First-principles data

m-hafnium(IV) oxide, Sn–Cu defect pair (Sn_Hf–Cu_i), charge 0, spin 1/2, about C1 symmetry, nucleus: Hf with 7 O at 2.02 to 2.26 Å, 3.91 Å from the atom with the most spin
functional: hybrid DFT (HSE06)
remark: hardly checked against measurements for such a metal; this charge is never the stable one; the isotropic part lacks core polarization
Hf-177 isotropic HFCC: 7.63 MHz
¹⁷⁷Hf dipolar HFC A_dip (A∥ = A_iso + 2A_dip): 0.87 MHz